DFT results

formula; symmetry; method; remark; ΔHf [eV atom⁻¹]
K5AuI2Br2; Cm; r²SCAN; -; -1.6
LaScSi; P4/nmm; r²SCAN; -; -0.7
Hg2Be3S4Se; R3m; HSE; doubtful: it includes the strain energy of another functional's geometry; -0.6
HfTiRuZn; I4/mmm; r²SCAN+SOC; -; -0.5
IrPdZnGa; F-43m; GGA-PBEsol; -; -0.5
ordered Ba0.25Sr0.25Ca0.5O; Cmmm; PBEsol+D3(BJ); -; -2.9
Li2TiF6; P-31m; r²SCAN-L; -; -3.4
RbK4CuO2Te; P4/mmm; GGA-PBEsol; -; -1.1
ZrCoPtZn; F-43m; HSE; -; -0.8
ordered Hf0.5Zr0.5O2; I41/a; DFT-LDA; doubtful: it includes the strain energy of another functional's geometry; -3.9
Mo2O3; R-3c; MS2; doubtful: it includes the strain energy of another functional's geometry; -1.8
CsCaLaI6; P312; vdW-DF3-opt1; doubtful: it relaxed to a cell whose proportions differ from the given one's by over 8%; -1.9